Compound	Space group	Theory	Theoretical VBM–CBM gap [eV]
TiPtMo	Cmmm	HISS+SOC	0.00